Calculated properties

Zr3MoN4 [P-6m2]; PBEsol; DOS within ~0.2 eV of E_F 0.548 states/eV per atom; polycrystalline shear modulus in the Voigt-Reuss-Hill approximation 117.3 GPa; VRH Young's modulus 309.1 GPa; single-crystal elastic constant C11 449.0 GPa; single-crystal elastic constant C12 196.3 GPa; single-crystal elastic constant C13 187.3 GPa
φ-AgIn2, under 2 GPa; PBE; DOS within ~0.2 eV of E_F 0.402 states/eV per atom